Simulation summary

crystal; symmetry; functional; remark; result
Ti₂WSn intermetallic; P4/mmm; r2SCAN; -; "unscreened free-carrier plasma energy ħω_p 2.97 eV; minimum unscreened plasma energy over polarizations 2.74 eV; lowest plasmon energy ħω_pl 18.01 eV; opaque-surface solar absorptance α_sol 44 %; visible light transmittance of a 10 nm film 18 %; hyperbolic spectral bandwidth Δ(ħω) 0.00 eV"
RhBa₆Te₂I₃; C2/m; r2SCAN+rVV10; -; "occupation n_5p per Te atom 5.4; DOS-weighted average of E − E_F over occupied Te 5p states -3.49 eV; occupation n_5p per I atom 5.7; DOS-weighted average of E − E_F over occupied I 5p states -5.35 eV"
Ni2FeAl; I4/mmm; r2SCAN; -; average interband ε₂ between 800 and 2500 nm 12
La5Cu2Au5; C2/m; r2SCAN; -; "occupation n_5d per La atom 2.2; DOS-weighted average of E − E_F over occupied La 5d states -2.39 eV; occupation n_4f per La atom 0.2; DOS-weighted average of E − E_F over occupied La 4f states -2.26 eV; occupation n_3d per Cu atom 9.7; DOS-weighted average of E − E_F over occupied Cu 3d states -3.07 eV"
GaGe₂Bi; I4̄2d; r2SCAN+rVV10; -; "lightness in the CIE L*a*b* color space 71; CIELAB a* 2; CIELAB yellow-blue coordinate b* -6; chroma C* 6"
tantalum platinum sulfide TaPtS₅; Cmcm; r2SCAN+rVV10; -; "Drude plasma frequency 2.47 eV; rms band velocity at the Fermi level 4.79 ×10⁵ m/s; ρ_0 × λ 42.4 ×10⁻¹⁶ Ω m²; ħω_p,min 0.51 eV; maximum plasma energy ħω_p 3.27 eV; figure of merit ρλ along the optimal transport axis 25.5 ×10⁻¹⁶ Ω m²"
Zr5TiAl3; P63/mcm; r2SCAN; metallic, and in good metals electrons carry most of the heat; "Pugh's ratio B/G 1.78; longitudinal sound velocity 5.89 km s⁻¹; shear wave velocity 3.34 km s⁻¹; Debye velocity 3.71 km s⁻¹; characteristic Debye temperature Θ 406 K; κ_L,min 0.95 W/(m K)"
yttrium nickel silicide Y₂Ni₃Si₅; Ibam; r2SCAN; -; "elastic modulus c44 98.8 GPa; elastic modulus c55 84.0 GPa; elastic modulus c66 106 GPa"
GaSeS; P1; r2SCAN+rVV10; -; "m_e* at 18° from [111̄] 0.19 m_e; effective mass of conduction electrons along a direction inclined 25° to the reciprocal lattice vector a* 0.64 m_e; m_e* at 10° from [11̄1̄] 0.81 m_e"
silver lead plutonium oxide AgPbPuO₅; C2/c; r2SCAN; -; "m_e* (DOS) 7.5 m_e; effective DOS N_c (T = 300 K) 5.2e+20 per cm³; energy difference from the first conduction band to the next with the same spin 0.03 eV; hole effective mass 3.1 m_e; valence-band density-of-states effective mass 5.8 m_e; 300 K effective density of valence-band states N_V 3.5e+20 per cm³"
RuSbTe; Pmn2₁; r2SCAN; -; "R(450 nm) 49 %; R(550 nm) 44 %; R(633 nm) 42 %; R(650 nm) 41 %"
hafnium iridium germanide Hf₄Ir₇Ge₆; Im3̄m; r2SCAN; -; "imaginary part of the dielectric constant due to interband transitions at 0.5 eV 0.11; imaginary part of the dielectric constant due to interband transitions at 0.75 eV 1.4; imaginary part of the dielectric constant due to interband transitions at 1 eV 3.8; imaginary part of the dielectric constant due to interband transitions at 1.25 eV 14; imaginary part of the dielectric constant due to interband transitions at 1.5 eV 19; imaginary part of the dielectric constant due to interband transitions at 2 eV 16"
SrPd₆Al₁₂ intermetallic; R3̄m; r2SCAN; -; "minimum palladium–aluminum bond distance d_min 2.49 Å; minimum strontium–aluminum bond distance d_min 3.30 Å"
MgFe₂Rh₄Al intermetallic; P4/mmm; r2SCAN; -; "real part of the relative permittivity at 633 nm 7.1; absorptive part ε_2 of the complex permittivity for 633 nm light 32"
Y3Cu2Ga; P4/mmm; r2SCAN; -; "real part of the relative permittivity at 633 nm -1.2; absorptive part ε_2 of the complex permittivity for 633 nm light 16"
sodium iron fluoride NaFeF₄; P2₁/c; HSE06; -; calculated band gap 5.16 eV
TlOH; P2₁; r2SCAN+rVV10; -; volume per atom 16.0 A^3/atom
Ti₃MgLa₂Ca₂O₁₂; P2₁/c; r2SCAN shifted to the HSE06 gap; -; "direct absorption edge (α = 1 μm⁻¹) 3.99 eV; calculated absorption onset relative to the band gap 0.48 eV; direct absorption edge (α = 10 μm⁻¹) 4.35 eV; direct optical absorption coefficient α at λ = 589 nm 0.00 per μm; ideal PCE at 0.5 μm absorber thickness (direct transitions only) 0.1 %"
Mg₂Pt intermetallic; I4/mcm; r2SCAN; -; "Bader volume averaged over Mg sites 7.9 Å3; Bader volume averaged over Pt sites 40.3 Å3"
Cu₈O₁₁N; Fmm2; r2SCAN; -; "worst-axis resistivity scaling figure of merit ρ_0 × λ 141 ×10⁻¹⁶ Ω m²; transport spin polarization P_t 100 %"
thorium plutonium carbide ThPu₂C₂; R3̄m; r2SCAN; -; "Drude plasma frequency 1.29 eV; rms band velocity at the Fermi level 0.94 ×10⁵ m/s; ρ_0 × λ 31.9 ×10⁻¹⁶ Ω m²; ħω_p,min 0.26 eV; maximum plasma energy ħω_p 1.57 eV; figure of merit ρλ along the optimal transport axis 21.8 ×10⁻¹⁶ Ω m²"
Y₃RhSn₃ intermetallic; C2/m; r2SCAN; -; elastic modulus c46 0.8 GPa
MnGa₂ intermetallic; P4/mmm; r2SCAN; -; "R(450 nm) 52 %; R(550 nm) 45 %; R(633 nm) 40 %; R(650 nm) 40 %"
BaFe₂Se₄O₁₂; P2/c; r2SCAN+U; -; magnetization M 0.00 μB/atom